formula  space group  case  functional  remark  core-level Zn 2p binding-energy shift (relative to the perfect crystal) [eV]  initial-state part of the Zn 2p shift (relative to the perfect crystal) [eV]  final-state (screening) part of the Zn 2p shift (relative to the perfect crystal) [eV]
InGaZnO₄  P2/m  V(Ga), Ga and Zn ordered in rows, charge -3, atom: Zn with 5 O at 1.96 to 2.09 Å, 3.0 Å from the defect  r2SCAN ΔSCF  such values missed their lab check, which had only other elements  -1.33  -1.34  0.01